Computed values

| crystal | system | theory | remark | 0/-1 trap level above the valence band edge of amorphous Al$_2$O$_3$ [eV] |
|---|---|---|---|---|
| V_O + H near the interface of a-Al$_2$O$_3$ on a-SiO$_2$ | 1.2 Å into the amorphous Al2O3 from interface 1 | HISS | one site in one model; a metastable level in HSE06; the same calculation in HSE06 missed its lab check | 4.29 |